Computed values

* W9S16 [Cmcm]: r2SCAN+rVV10 enthalpy of formation -0.7 eV atom⁻¹